Computed values

| formula | case | method | remark | intrinsic activation barrier (referenced to the adsorbed reactants) [eV] | E(TS) − E(separated reactants) [eV] | reverse barrier from the adsorbed products [eV] | effective barrier (largest energy rise from an earlier to a later state along the pathway, including desorption) [eV] |
|---|---|---|---|---|---|---|---|
| Si(110) surface with each topmost Si atom bonded to one H atom | etch step (*Si)(*SiH)2SiH + NF2(g) → (*Si)(*SiH)2Si• + NHF2(g) (NF2• taking H), 1.25 nm² cell | rev-vdW-DF2//r2SCAN+rVV10 | r2SCAN+rVV10 missed its lab check on barriers; semilocal DFT tends to lower or remove radicals' barriers | 0.25 | 0.14 | 0.25 | 0.25 |